DFT results

With WC, we obtain for ZnMnSr2O2S2 (P3m1) a largest spin moment on one atom of 3.971 μB.
With rVV10, we obtain for α-platinum(IV) oxide (P-3m1) a volume of 11.9 Å³ per atom.
Calculations on TaNbMn2Ni4 (P4/nmm) (2 + 2 superlattice) with PBEsol+DMFT yield a largest lasting moment of a d shell in the paramagnet of 2.186 μB and a largest instantaneous moment of a d shell of 2.781 μB.
With DFT-PBEsol, we obtain for Y3PTe2 (P-3m1) a volume of 26.0 Å³ per atom.
Calculations on CdSrSb2 (P4/nmm) with PBEsol+D3(BJ) yield a formation energy of -0.62 eV per atom.
With GFN1-xTB (tight binding), we obtain for Al2AsP (P-6m2) ((3,3) superlattice) a shear modulus (Hill average) of 30.13 GPa, a Young's modulus (Hill average) of 80.75 GPa, a Poisson's ratio (Hill average) of 0.340, a longitudinal speed of sound in a polycrystal of 5.646 km/s, a transverse speed of sound in a polycrystal of 2.781 km/s and an elastic Debye temperature of 361.3 K.
With DFT-r2SCAN, we obtain for Li2Ni3Cu3 (R-3m) ((2,2) superlattice) a volume of 11.0 Å³ per atom.
With DFT-PBEsol, we obtain for Rh5Mn (Cmmm) a volume of 13.3 Å³ per atom.
Calculations on beta-AuTi3 (Pm-3n) with HSE12 yield a density of states within about 0.4 eV of the Fermi level of 0.547 states/eV per atom.
Calculations on a freestanding sheet of SnGeTe2 with rSCAN yield a theoretical smallest direct gap of 1.275 eV.
With DFT-PBEsol, we obtain for rock-salt ZnO (Fm-3m) a density of 6.964 g/cm³, a mean distance to the nearest neighbour of 2.133 Å, a lattice constant a of 4.266 Å and a mean distance from Zn to its 6 nearest neighbours of 2.133 Å. Experiment gives it a density of 6.91 g/cm³ (rock salt) and a = 4.275 Å (rocksalt, powder, 298 K, quenched to 1 bar, X-ray diffraction).
With TM, we obtain for MoNbN2 (P6_3/mmc) a volume of 10.4 Å³ per atom.
With MACE-MPA-0 (machine-learned potential), we obtain for Ru2BC (P-6m2) ((3,3) superlattice) a volume of 9.9 Å³ per atom.
Calculations on Sn3In2Sr2 (C2/m) with DFT-r2SCAN yield a formation energy of -0.49 eV per atom.
Calculations on CsRbC2N2 (Pc) (2 + 2 superlattice) with DFT-HSE06 yield a volume of 24.5 Å³ per atom.
Calculations on a freestanding sheet of Po3Bi2 (double layer, interlayer rotation 180°, Po–Po eclipsed across the interface) with DFT (LDA) (remark: doubtful: the gap is so narrow that the bands may be crossed or inverted) yield a theoretical smallest direct gap of 0.438 eV.
Calculations on GaAlPtNiZr8 (P422) ((1,1) superlattice) with DFT-PBEsol yield a density of states within about 0.4 eV of the Fermi level of 1.240 states/eV per atom.
Calculations on Zr2HfTiSi4 (Pm) (1 + 1 superlattice) with PET-MAD-S 1.6 (machine-learned potential) yield a shear modulus (Hill average) of 90.94 GPa, a Young's modulus (Hill average) of 222.5 GPa, a highest zone-centre vibration of the computed cell of 411.7 cm⁻¹, a Poisson's ratio (Hill average) of 0.223, a longitudinal speed of sound in a polycrystal of 6.300 km/s and a transverse speed of sound in a polycrystal of 3.760 km/s.
Calculations on Cu3NiPd4 (P4/mmm) with DFT-r2SCAN yield a magnetic moment of 0.20 μB per atom.
Calculations on In2MnMo3C2 (P3m1) with DFT-PBEsol yield a density of states within about 0.4 eV of the Fermi level of 0.620 states/eV per atom, a spin polarisation near the Fermi level of -18.93 % and a largest spin moment on one atom of 1.784 μB.
Calculations on SnZrO4 (P-4m2) ((1,1) superlattice) with DFT-r2SCAN yield a volume of 11.5 Å³ per atom.
With DFT-r2SCAN, we obtain for Ti2GaN (P63/mmc) a formation energy of -1.35 eV per atom.
With DFT-r2SCAN, we obtain for KRbH2S2O6 (P-1) ((2,2) superlattice) an electron effective mass of 1.48 electron masses.
Calculations on Mo4AlRuN2 (P-6m2) (1 + 1 superlattice) with DFT-PBEsol yield a volume of 12.4 Å³ per atom.